Simulation summary

We ran r2SCAN shifted to the HSE06 gap on AuCKO₃ (Ibca) and found that its refractive index n (λ → ∞) is 1.98, its optical permittivity ε_opt is 3.93, its index of refraction at 589 nm is 2.07, its long-wavelength birefringence is 0.122, its birefringence Δn at 589 nm is 0.198 and its constringence is 15.